Simulation summary

Compound, Symmetry, Method, Calculated smallest vertical QP gap minus fundamental QP gap (G₀W₀ without e–h interaction) [eV]
Ba(NH2)2, I41/amd, G0W0 from r2SCAN, 0.08
CsGeH₃, #11, G0W0 from r2SCAN, 0.25
LiBeBO₃, #4, G0W0 from r2SCAN, 0.22
K₃Mg₂PCl₄, #166, G0W0 from r2SCAN, 0.11
YAl(BO3)2, R-3, G0W0 from r2SCAN, 0.12
Sr₂BN₂Cl, #166, G0W0 from r2SCAN, 0.48
ZnP₂O₆, #5, G0W0 from r2SCAN, 0.30
KNaLiP, #216, G0W0 from r2SCAN, 0.00
Sr₂Si(CN₂)₄, #82, G0W0 from r2SCAN, 0.00
α-BiB₃O₆, #5, G0W0 from r2SCAN, 0.62
MgZnS₂, #122, G0W0 from r2SCAN, 0.00
Rb2Li2SnO4, C2/m, G0W0 from r2SCAN, 0.29
Cs₂SiF₆, #186, G0W0 from r2SCAN, 0.00
CaTiSiO5, C2/c, G0W0 from r2SCAN, 0.09
Ca₂VO₄Cl, #57, G0W0 from r2SCAN, 0.00
Rb5NaSe3, Amm2, G0W0 from r2SCAN, 0.00
ZnNH, #9, G0W0 from r2SCAN, 0.00
simmonsite Na₂LiAlF₆, -, G0W0 from r2SCAN, 0.00
okayamalite (Ca₂SiB₂O₇), -, G0W0 from r2SCAN, 0.16
malayaite (CaSnSiO₅), -, G0W0 from r2SCAN, 0.10
CsPH₂, #11, G0W0 from r2SCAN, 0.00
Al3AsP2, Cmc21, G0W0 from r2SCAN, 0.29
K₂MgSiSe₄, #121, G0W0 from r2SCAN, 0.00